Calculated properties

Sr(001)/C(001) (diamond structure) interface / r²SCAN+rVV10 / separation between the metal and substrate slabs 1.81 Å
Sn(100)/BP(110) (zinc blende structure) interface / r²SCAN+rVV10 / separation between the metal and substrate slabs 2.31 Å
RuAl(110)/ZrO2(111) (baddeleyite structure) interface / r²SCAN+rVV10 / separation between the metal and substrate slabs 2.00 Å
Ni(111)/Na2O(111) (antifluorite structure) interface / r²SCAN+rVV10 / separation between the metal and substrate slabs 2.76 Å
Ag(001)/MgF2(100) (rutile structure) interface / r²SCAN+rVV10 / separation between the metal and substrate slabs 2.56 Å
Ni(001) on Ti-ended PbTiO3(100) (tetragonal perovskite structure) / r²SCAN+rVV10 / separation between the metal and substrate slabs 1.85 Å
Cu(001)/CaF2(111) (fluorite structure) interface / r²SCAN+rVV10 / separation between the metal and substrate slabs 2.37 Å
Ag(001)/BN(0001) (layered boron nitride structure) interface / r²SCAN+rVV10 / separation between the metal and substrate slabs 3.39 Å